Calculated properties

| formula | case | theory | remark | result |
|---|---|---|---|---|
| Mo(110) + 0.5 ML O (3-fold hollow, 2×1) | one impact of a neutral 50 eV Ar atom, incidence along the normal, impact parameter b = 1.77 Å to O at height 1.1 Å above the top and b = 1.78 Å to O at height 1.1 Å above the top, aimed 0.1 Å from the highest Mo atom, slab at 0 K, at maximum projectile force | r²SCAN molecular dynamics | one trajectory, not a mean | force on the projectile 116.6 eV/Å; distance from the projectile to the nearest Mo atom 1.37 Å; depth of the projectile (below the host's highest atom, negative above it) -1.28 Å; kinetic energy of the projectile 7.69 eV |
| reconstructed a-SiO$_{2}$ surface with OH | one impact of a neutral 25 eV Ar atom, 0 K slab, normal-incidence trajectory whose line lies 1.06 Å from O 2.2 Å under the top and 1.50 Å from Si 2.4 Å under the top, taken at the projectile's force maximum | r²SCAN molecular dynamics | one trajectory, not a mean; a learned potential made the glass | force on the projectile 18.9 eV/Å; distance from the projectile to the nearest O atom 1.80 Å; depth of the projectile (below the host's highest atom, negative above it) 1.08 Å |
| Si(100)-(2×1), with one H on each dimer atom | one impact of a neutral 25 eV Kr atom, incident along the normal, aimed at a point 0.1 Å from the highest Si atom, on a line that passes 0.58 Å from H 1.4 Å above the top and 0.10 Å from Si at the top, slab at 0 K, at the moment of the greatest force on the projectile | r²SCAN molecular dynamics | one trajectory, not a mean | force on the projectile 17.9 eV/Å; distance from the projectile to the nearest Si atom 1.83 Å; depth of the projectile (below the host's highest atom, negative above it) -1.27 Å; kinetic energy of the projectile 11.03 eV |
| reconstructed, unterminated β-Si$_{3}$N$_{4}$(0001) slab | one impact of a neutral 5 eV O atom, incident along the normal, aimed at a point 0.1 Å from the highest Si atom, on a line that passes 0.10 Å from Si 0.6 Å below the top and 1.66 Å from N at the top, slab at 0 K, at the moment of the greatest force on the projectile | r²SCAN molecular dynamics | one trajectory, not a mean | force on the projectile 34.0 eV/Å; distance from the projectile to the nearest Si atom 1.28 Å; depth of the projectile (below the host's highest atom, negative above it) -0.71 Å |